r²SCAN predicts that one impact of a neutral 50 eV Ar atom on pristine monoclinic HfO2(-111) (incident along the normal, aimed at a point 0.1 Å from the highest atom, which is O, on a line that passes 0.10 Å from O at the top and 1.82 Å from Hf 0.9 Å below the top, slab at 0 K, at the moment of the greatest force on the projectile) (remark: not checked against measurements; one trajectory, not a mean) has a potential energy (relative to the slab at rest and the projectile far away) of 23.24 eV.